Computed values

Formula  Space group  Case  Functional  Remark  Result
hafnon (HfO4Si)  -  arsenic incorporated on the oxygen sublattice (As_O)  r2SCAN with HSE06 band edges  a further charge may be stable; this method missed its lab check  highest stable charge 5 e; lowest stable charge -1 e
rutile O2Sn  P42/mnm  silicon incorporated on the tin sublattice (Si_Sn)  DD-RSH-CAM  the carriers may be the host's own; a charge may not be stable  highest stable charge 2 e
rhombohedral BaO3Ti  -  carbon incorporated on the barium sublattice (C_Ba)  DD-RSH-CAM  a further charge may be stable  highest stable charge 2 e; lowest stable charge 0.00 e
monoclinic O2Zr  P21/c  magnesium in an interstitial position (Mg_i)  HSE06  a lower state may be missing; a further charge may be stable; this method missed its lab check  highest stable charge 2 e; lowest stable charge 0.00 e
α-quartz SiO2  P3221  Cu on Si's site  HSE06  the carriers may be the host's own; a charge may not be stable; this method missed its lab check  highest stable charge 1 e
zinc-blende GeSi  F-43m  gold incorporated on the silicon sublattice (Au_Si)  r2SCAN with HSE06 band edges  a further charge may be stable  highest stable charge 0.00 e; lowest stable charge -1 e
O6Pb2TiZr  R3m  tin incorporated on the titanium sublattice (Sn_Ti)  DD-RSH-CAM  -  highest stable charge 1 e; lowest stable charge 0.00 e
cubic AsB  F-43m  lithium in an interstitial position (Li_i)  DD-RSH-CAM  a lower state may be missing; this method missed its lab check  highest stable charge 1 e; lowest stable charge 0.00 e
As2Se3  C2/m  sodium in an interstitial position (Na_i)  HSE06  a lower state may be missing; this method missed its lab check  highest stable charge 1 e; lowest stable charge 0.00 e
monoclinic HfO2  P21/c  As on Hf's site  DD-RSH-CAM  this method missed its lab check  highest stable charge 1 e; lowest stable charge -1 e
zinc-blende InSb  F-43m  interstitial Mo  r2SCAN+rVV10 with HSE06 band edges  a lower state may be missing; a further charge may be stable; a charge may not be stable; this method missed its lab check  highest stable charge 2 e
wurtzite GaN  -  strontium incorporated on the gallium sublattice (Sr_Ga)  r2SCAN with HSE06 band edges  this method missed its lab check  highest stable charge 1 e; lowest stable charge -1 e